Computed values

We ran HSEsol on trigonal Ga5AlSb6 (#157) and found that its calculated energy band gap is 0.67 eV.
When trigonal La2H2ClI3 (#156) is calculated with DD-PBE0, the calculated energy band gap is 4.76 eV.